Computed values

ωB97X-D3(BJ) run on gaseous SiHClBr2, name: dibromochlorosilane finished: Br–Si–H interatomic angle = 109 °, Cl–Si–H interatomic angle = 109 °